## 3C-SiC, point defect Ca_C, charge state +3, 1 unpaired electron, off-center Ca, free-carrier scattering neglected, defect concentration 1×10²⁰ cm⁻³
HSE06 (partly with r²SCAN force constants) + T-matrix and Boltzmann transport results
remark: the same calculation in r2SCAN missed its lab check on dopants that give free carriers; leaves out scattering by the defect's spin or reorientation; from a small supercell, whose images affect the defect strongly
average phonon-defect scattering rate at 2 THz due to the mass difference only: 0.069 ns⁻¹
average phonon-defect scattering rate at 3 THz due to the mass difference only: 0.40 ns⁻¹
average phonon-defect scattering rate at 4 THz due to the mass difference only: 1.5 ns⁻¹
average phonon-defect scattering rate at 6 THz due to the mass difference only: 15 ns⁻¹
average phonon-defect scattering rate at 8 THz due to the mass difference only: 65 ns⁻¹
average phonon-defect scattering rate at 12 THz due to the mass difference only: 28 ns⁻¹